DFT results

At the B3LYP-D4/C-PCM level, the second intermediate in the aqueous cleavage of the Si-Ge bond of Si(OH)-Ge at a corner of a ten-atom cage cut from silicon and capped with H, as on a (111) face, with Si elsewhere (a cluster model of SiGe) by F⁻ (3 further explicit waters, etchant at 1 mol/L, associative path; at this point: with the bond broken and a new group on the center) shows a Si-Ge distance (bond to the leaving group) of 3.107 Å, a Si-F distance (new bond) of 1.685 Å and an angle between the new bond and the bond to the leaving group of 175 degrees.